DFT results

| Compound | System | Method | Distance from the In solute to the nearest Ru atom [Å] | Bader charge of the indium solute [e] | Atomic volume of the In solute (Voronoi) [Å3] |
|---|---|---|---|---|---|
| In impurity at the (11-24) symmetric tilt boundary with [1-100] tilt axis in hexagonal close-packed Ru | most stable site, one solute atom per 0.65 nm² | DFT (r2SCAN) | 2.80 | 0.55 | 16.7 |